First-principles data

| crystal | case | method | remark | result |
|---|---|---|---|---|
| one zinc atom incorporated in gamma-phase TiAl at the aluminum lattice site 2.7 Å below the (110) surface terminated by aluminum | indices in the basis of the four-atom cell's lattice vectors | BEEF-vdW on rescaled rev-vdW-DF2 geometries | the same calculation in rev-vdW-DF2 missed its lab check on pure metals | substitution energy of Zn for Al relative to bulk Zn and bulk Al 0.45 eV; segregation energy relative to the equivalent site 5.5 Å below the surface (negative if this site is favored) -0.01 eV |
| one nitrogen atom incorporated substitutionally on the titanium sublattice 4.2 Å beneath the C49-TiSi2(021) surface terminated by silicon | axes a < c < b, N relaxes off the site | BEEF-vdW on rescaled rev-vdW-DF2 geometries | the same calculation in rev-vdW-DF2 missed its lab check on pure metals; the real surface would probably be partly covered by its own adatoms | N-on-Ti defect formation energy E_f (chemical potentials: gas-phase NH3 − 3/2 H2 for N, elemental solid for Ti) 3.65 eV; segregation energy relative to the equivalent site 4.5 Å below the surface (negative if this site is favored) -0.32 eV |